formula & case & method & remark & O 1s BE shift (initial state only) vs. mean O BE of the defect-free film [eV] & O 1s binding energy shift in the initial-state approximation, relative to the same atom without the defect [eV] \\
\hline
glassy InGaZnO4 & O atom (bonded to 2 In and 1 Ga; 2.23 Å from the defect) at interstitial H (charge +1; as a hydroxyl; nearest metals Ga at 2.4 Å, Ga at 2.7 Å, Zn at 2.7 Å, Ga at 2.8 Å and Ga at 3.2 Å) & r2SCAN meta-GGA & not checked against measurements; a learned potential made the glass; includes a lasting rearrangement of the glass; without the cell's charged background, about 0.2 eV higher per unit of positive charge; with the core hole its sign may differ & -0.08 & -0.27 \\